{"compound": "YNi2Ga3", "space_group": "P6/mmm", "method": "r2SCAN", "electrons per atom (filled shells, Y 4d)": 2.1, "band centre from the Fermi level (filled shells, Y 4d) [eV]": -2.77, "electrons per atom (filled shells, Ni 3d)": 8.9, "band centre from the Fermi level (filled shells, Ni 3d) [eV]": -2.21, "electrons per atom (filled shells, Ga 4s)": 1.0, "band centre from the Fermi level (filled shells, Ga 4s) [eV]": -7.42}
{"compound": "InTaO4", "space_group": "C2/m", "method": "r2SCAN", "electrons per atom (filled shells, In 5s)": 0.5, "band centre from the valence band top (filled shells, In 5s) [eV]": -4.97, "electrons per atom (filled shells, In 5p)": 0.7, "band centre from the valence band top (filled shells, In 5p) [eV]": -3.23, "electrons per atom (filled shells, Ta 5d)": 2.3, "band centre from the valence band top (filled shells, Ta 5d) [eV]": -3.32}
{"compound": "CsCoCrF6", "space_group": "C2/m", "method": "r²SCAN+U", "electrons per atom (filled shells, F 2p)": 5.7, "band centre from the valence band top (filled shells, F 2p) [eV]": -4.35}
{"compound": "Cu2CoGeSe4", "space_group": "I-4", "method": "r2SCAN", "electrons per atom (filled shells, Ge 4p)": 2.2, "electrons per atom (filled shells, Se 4p)": 4.7, "band centre from the valence band top (filled shells, Se 4p) [eV]": -3.85}
{"compound": "Ag2CuPdF6", "space_group": "P21/c", "method": "r²SCAN+U", "electrons per atom (filled shells, Ag 4d)": 10, "band centre from the valence band top (filled shells, Ag 4d) [eV]": -0.80, "electrons per atom (filled shells, Cu 3d)": 9.1, "band centre from the valence band top (filled shells, Cu 3d) [eV]": -3.66, "electrons per atom (filled shells, Pd 4d)": 8.3, "band centre from the valence band top (filled shells, Pd 4d) [eV]": -1.92}
{"compound": "MnCr3P6Te2O24", "space_group": "P1", "method": "r²SCAN+U", "electrons per atom (filled shells, Te 5s)": 1.7, "band centre from the valence band top (filled shells, Te 5s) [eV]": -10.55, "electrons per atom (filled shells, Te 5p)": 2.0, "band centre from the valence band top (filled shells, Te 5p) [eV]": -5.28, "electrons per atom (filled shells, O 2p)": 5.0, "band centre from the valence band top (filled shells, O 2p) [eV]": -4.20}
{"compound": "LaNi2Zn", "space_group": "Pmmn", "method": "r2SCAN", "electrons per atom (filled shells, Zn 3d)": 9.9, "band centre from the Fermi level (filled shells, Zn 3d) [eV]": -7.24}
{"compound": "CsAuO", "space_group": "I4/mmm", "method": "r²SCAN+rVV10", "electrons per atom (filled shells, Cs 5p)": 5.9, "band centre from the valence band top (filled shells, Cs 5p) [eV]": -8.28, "electrons per atom (filled shells, Au 5d)": 9.4, "band centre from the valence band top (filled shells, Au 5d) [eV]": -3.13, "electrons per atom (filled shells, O 2p)": 5.1, "band centre from the valence band top (filled shells, O 2p) [eV]": -3.03}
{"compound": "Sc3Hf3NbN8", "space_group": "R-3m", "method": "r2SCAN", "electrons per atom (filled shells, N 2p)": 4.2, "band centre from the Fermi level (filled shells, N 2p) [eV]": -4.45}
{"compound": "CaAg2Zn2", "space_group": "I4/mmm", "method": "r2SCAN", "electrons per atom (filled shells, Ag 4d)": 9.9, "band centre from the Fermi level (filled shells, Ag 4d) [eV]": -5.08, "electrons per atom (filled shells, Zn 3d)": 10, "band centre from the Fermi level (filled shells, Zn 3d) [eV]": -7.57}
{"compound": "C7H12Cl6N6O6", "space_group": "C2", "method": "r²SCAN+rVV10", "electrons per atom (filled shells, N 2p)": 4.0, "band centre from the valence band top (filled shells, N 2p) [eV]": -5.15, "electrons per atom (filled shells, Cl 3p)": 5.0, "band centre from the valence band top (filled shells, Cl 3p) [eV]": -2.56}
{"compound": "PaAsS4", "space_group": "C2", "method": "r²SCAN+rVV10", "electrons per atom (filled shells, Pa 6d)": 2.7, "electrons per atom (filled shells, Pa 5f)": 1.6, "band centre from the valence band top (filled shells, Pa 5f) [eV]": -1.39, "electrons per atom (filled shells, As 4s)": 1.9, "band centre from the valence band top (filled shells, As 4s) [eV]": -9.57, "electrons per atom (filled shells, As 4p)": 2.5}
{"compound": "Ti3Sn7O20", "space_group": "Cmmm", "method": "r2SCAN", "electrons per atom (filled shells, O 2p)": 5.0, "band centre from the valence band top (filled shells, O 2p) [eV]": -2.59}
{"compound": "AgInGa2", "space_group": "C2/m", "method": "r2SCAN", "electrons per atom (filled shells, Ag 4d)": 9.7, "band centre from the Fermi level (filled shells, Ag 4d) [eV]": -5.54, "electrons per atom (filled shells, In 5s)": 1.1, "band centre from the Fermi level (filled shells, In 5s) [eV]": -5.26, "electrons per atom (filled shells, In 5p)": 1.9, "band centre from the Fermi level (filled shells, In 5p) [eV]": -3.79}
{"compound": "C7H14ClNO6", "space_group": "P-1", "method": "r²SCAN+rVV10", "electrons per atom (filled shells, C 2p)": 2.6, "band centre from the valence band top (filled shells, C 2p) [eV]": -5.04, "electrons per atom (filled shells, H 1s)": 0.6, "band centre from the valence band top (filled shells, H 1s) [eV]": -5.07, "electrons per atom (filled shells, O 2p)": 4.6, "band centre from the valence band top (filled shells, O 2p) [eV]": -3.84}
{"compound": "La8CuAu2", "space_group": "C2/m", "method": "r2SCAN", "electrons per atom (filled shells, La 5d)": 2.3, "band centre from the Fermi level (filled shells, La 5d) [eV]": -1.28, "electrons per atom (filled shells, La 4f)": 0.1, "band centre from the Fermi level (filled shells, La 4f) [eV]": -1.09, "electrons per atom (filled shells, Cu 3d)": 9.7, "band centre from the Fermi level (filled shells, Cu 3d) [eV]": -3.06}